Calculated properties

MoC (space group P63/mmc) by DFT (PBE) -> mean atomic volume 10 Å^3/atom
ordered WSe1.5Te0.5 (space group P-3m1) by PBE+D3(BJ) -> mean atomic volume 21 Å^3/atom